DFT results

r2SCAN's bands with HSE06's correction to the gap (with spin-orbit coupling) gives CsLiAl4Sb2Te4 (I-4m2) (temperature: 300, doping: 20) a calculated CBM − VBM energy difference with spin-orbit interaction (negative for overlap) of 1.63 eV. r2SCAN's bands with HSE06's correction to the gap (with spin-orbit coupling) gives Ge2MoN4 (P-6m2, no. 187) (temperature: 300, doping: 20) a calculated CBM − VBM energy difference with spin-orbit interaction (negative for overlap) of 1.20 eV. r2SCAN's bands with HSE06's correction to the gap (with spin-orbit coupling) gives Cs2InRhTe2Se2 (R-3m, no. 166) (temperature: 300, doping: 20) a calculated CBM − VBM energy difference with spin-orbit interaction (negative for overlap) of 0.75 eV. r²SCAN gives half-Heusler ZrNiSn (F-43m, no. 216) (temperature: 300, doping: 20) a calculated CBM − VBM energy difference with spin-orbit interaction (negative for overlap) of 0.61 eV.